According to PBEsol (partly with r2SCAN force constants) + T-matrix and Boltzmann transport, nitrogen substituting for carbon (N$_\text{C}$) in 4H-SiC [P6$_3$mc, hexagonal] (4H, hex. C site, net charge +1, 1E+20 defects/cc, excl. free-carrier scattering, orientation avg.) (remark: the same calculation in r2SCAN missed its lab check on dopants that give free carriers; the defect's scattering is probably a little low) has a phonon thermal conductivity k$_{ph}$ at room temperature for a Casimir length of 20 nm of 30.9 W m⁻¹ K⁻¹, a phonon thermal conductivity k$_{ph}$ at room temperature for a Casimir length of 100 nm of 88.5 W m⁻¹ K⁻¹ and a phonon thermal conductivity k$_{ph}$ at room temperature for a Casimir length of 1000 nm of 221 W m⁻¹ K⁻¹.